{"compound": "Ba₄BiTe₂Br", "space_group": "I4/mmm", "method": "GAM", "remark": "without LO-TO splitting", "highest phonon wavenumber at q = 0 (without LO–TO splitting) [1/cm]": 89}
{"compound": "BaCaZnBiAs", "space_group": "Cmc2₁", "method": "LAK", "remark": "doubtful: it includes the strain energy of another functional's geometry", "energy of mixing ΔE_mix (reference states: BaCaZnBi₂ and BaCaZnAs₂, both in space group Cmc21) [meV atom⁻¹]": 34.59}
{"compound": "Ba₄ZnCd", "space_group": "Cmmm", "system": "-4.5% isotropic strain within the (001) plane", "method": "DFT (r2SCAN)", "mean atomic volume [A^3/atom]": 42.7}
{"compound": "Si₂SnGe", "space_group": "Cc", "system": "uniaxially strained by -2% along [001]", "method": "GFN1-xTB (tight binding)", "minimum optical phonon frequency ω_min at the Γ point (imaginary modes negative) [1/cm]": 38.29}